Calculated properties

According to HSE06, Se replacing P in V3P (Pm-3n) (substituted fraction x = 1/8) has an electronic density of states near the Fermi level (within about 0.4 eV) of 0.341 states/eV per atom.
According to HSEsol, a neutral missing Pd atom (11-fold site) in Pd5CuAs (P4/mmm) (calculated in a cell of 28 atoms) has an electronic density of states near the Fermi level (within about 0.4 eV) of 0.353 states/eV per atom.